Within DFT-r2SCAN, a neutral N vacancy in SrInN (space group P4/nmm) is found to have a total magnetic moment change ΔM upon vacancy formation of 0.00 Bohr magnetons.